Task: estimate the r2SCAN-L result for CO₂-III.
Answer: CBM effective mass 0.74 m₀

Q: What does LDA give for Ru₂CoSi in #216 (remark: doubtful: it includes the strain energy of another functional's geometry)?
A: The formation energy is 0.08 eV/atom.

Q: What does PBEsol give for Rb₂CdSiTe₄ in #121 (remark: without LO-TO splitting)?
A: The top zone-centre optical mode is 340 cm-1.

Q: What does HSE06 give for NiAg₃Cu₄ in #10 (remark: doubtful: it includes the strain energy of another functional's geometry)?
A: The formation energy is 0.16 eV/atom.